First-principles data

- vacant Si site near the interface between a SiO₂ overlayer and Si₀.₇₅Ge₀.₂₅(001) constrained to the in-plane lattice of Si, 0.9 Å deep in Si₀.₇₅Ge₀.₂₅ from interface 1, site coordinated by 2 O and 2 Si: TASK (remark: one site in one model; shallow levels aren't counted; the defect moves or rebonds away from this site; includes a wider rearrangement of the stack) equilibrium trap charge state with the Fermi level at E_v of Si₀.₇₅Ge₀.₂₅ 0.00 e, charge state with the lowest formation energy for E_F at the CBM of Si₀.₇₅Ge₀.₂₅ -1 e